DFT results

GeRhTe₃ (R3̄)
functional: rVV10
remark: doubtful: it relaxed to a cell whose proportions differ from the given one's by over 8%
average volume per atom: 27.6 Å^3/atom

NbBaP₂O₈ (C2/m), neutral Vac_O (site 1 of 3), 36-atom cell
functional: HSE06
near-Fermi-level density of states (DOS, window half-width ≈ 0.4 eV): 0.179 states/eV per atom

ZnCu₆Au₅ (Immm), (001) face, 17.7 Å film
functional: AM05
remark: doubtful: it includes the strain energy of another functional's geometry
surface energy per unit area: 1.61 J m-2

Cu3Al (Pmmn), Au substituting for Al, 1 in 8
functional: r2SCAN
near-Fermi-level density of states (DOS, window half-width ≈ 0.4 eV): 0.293 states/eV per atom

CaCuSb (P63/mmc), (11-20) surface, 4.4 Å film
functional: r2SCAN
calculated band gap: 1.34 eV

Zr4Co7Ge3Si3 (R3m), neutral Co vacancy (6-fold site), 34-atom cell, from the pure elements
functional: PBEsol
formation enthalpy: 2.83 eV

Pd₄Pt₂Cu₂Fe (Imm2)
functional: r2SCAN
mass density: 13.04 g/cm³
average nearest-neighbor distance ⟨d_NN⟩: 2.628 Å
a: 3.866 Å
b: 8.159 Å
c: 8.061 Å
mean interatomic distance between platinum and its 12 nearest neighbouring atoms: 2.706 Å

Ta2SiGe (Pmm2), neutral Si vacancy, 32-atom cell, from the pure elements
functional: MS-PBEl
remark: doubtful: it includes the strain energy of another functional's geometry
formation enthalpy: 2.58 eV